{"formula": "a-Se68S26As6", "xc": "DFT-r2SCAN", "remark": "a learned potential made the glass", "static dielectric constant": 7.055}
{"formula": "amorphous La57Ta37Ba6 oxide", "xc": "DFT-r2SCAN", "remark": "a learned potential made the glass", "static dielectric constant": 23.415}
{"formula": "amorphous Si90Zn10 oxide", "xc": "DFT-r2SCAN", "remark": "a learned potential made the glass", "static dielectric constant": 4.315}
{"formula": "amorphous Si31C28H26N15 at 2.413 g/cm³", "xc": "DFT-r2SCAN", "remark": "a learned potential made the glass", "static dielectric constant": 8.287}
{"formula": "a-Se69As24Sb7", "xc": "r²SCAN+rVV10", "remark": "a learned potential made the glass", "static dielectric constant": 15.8}
{"formula": "a-HfO2-SiO2-Al2O3 (molar ratio 57.8:35.3:7)", "xc": "DFT-r2SCAN", "remark": "a learned potential made the glass", "static dielectric constant": 10.355}
{"formula": "a-Al2O3-ZrO2-Nb2O5 (molar ratio 63.8:27.6:8.6)", "xc": "DFT-r2SCAN", "remark": "a learned potential made the glass", "static dielectric constant": 12.126}
{"formula": "amorphous MgO-doped HfO2 (6 mol% MgO)", "xc": "DFT-r2SCAN", "remark": "a learned potential made the glass", "static dielectric constant": 18.390}
{"formula": "a-SnO2-Ga2O3 (molar ratio 85.1:14.9)", "xc": "DFT-r2SCAN", "remark": "a learned potential made the glass", "static dielectric constant": 13.544}
{"formula": "a-ZrO2-PbO-BaO (molar ratio 58:37:5)", "xc": "DFT-r2SCAN", "remark": "a learned potential made the glass", "static dielectric constant": 23.255}
{"formula": "a-SiO2-Y2O3-Al2O3 (molar ratio 81.7:13:5.3)", "xc": "DFT-r2SCAN", "remark": "a learned potential made the glass", "static dielectric constant": 6.993}
{"formula": "amorphous Zn80Al11In9 oxide", "xc": "DFT-r2SCAN", "remark": "a learned potential made the glass", "static dielectric constant": 11.771}
{"formula": "amorphous Si60B29Sr11 oxide", "xc": "DFT-r2SCAN", "remark": "a learned potential made the glass", "static dielectric constant": 4.871}
{"formula": "a-Si0.82Mg0.18O0.47N0.9", "xc": "DFT-r2SCAN", "remark": "a learned potential made the glass", "static dielectric constant": 8.539}
{"formula": "amorphous HfO2/La2O3-doped Ta2O5 (11.3 mol% HfO2 and 6.6 mol% La2O3)", "xc": "DFT-r2SCAN", "remark": "a learned potential made the glass", "static dielectric constant": 19.697}
{"formula": "amorphous Hf41Al34Si25 oxide", "xc": "DFT-r2SCAN", "remark": "a learned potential made the glass", "static dielectric constant": 11.747}
{"formula": "amorphous In45Sn29Ga26 oxide", "xc": "DFT-r2SCAN", "remark": "a learned potential made the glass", "static dielectric constant": 16.098}
{"formula": "a-In2O3-Al2O3-WO3-ZnO (molar ratio 44.6:20.7:19.8:14.9)", "xc": "DFT-r2SCAN", "remark": "a learned potential made the glass", "static dielectric constant": 15.384}
{"formula": "a-SiO2-Na2O-B2O3 (molar ratio 74.2:20.8:5)", "xc": "DFT-r2SCAN", "remark": "a learned potential made the glass", "static dielectric constant": 5.270}
{"formula": "a-Zn0.79In0.21O1.105", "xc": "DFT-r2SCAN", "remark": "a learned potential made the glass", "static dielectric constant": 13.420}
{"formula": "amorphous Si69Mg31 oxynitride with 50% N", "xc": "DFT-r2SCAN", "remark": "a learned potential made the glass", "static dielectric constant": 8.446}
{"formula": "a-Se29Te27S26Ge18", "xc": "r²SCAN+rVV10", "remark": "a learned potential made the glass", "static dielectric constant": 11.8}
{"formula": "a-Ga2O3-SiO2-In2O3-ZnO (molar ratio 46.6:36.6:6.1:10.7)", "xc": "DFT-r2SCAN", "remark": "a learned potential made the glass", "static dielectric constant": 9.011}
{"formula": "amorphous In2O3-SnO2-ZnO (molar ratio 21.2:41.2:37.6)", "xc": "DFT-r2SCAN", "remark": "a learned potential made the glass", "static dielectric constant": 15.200}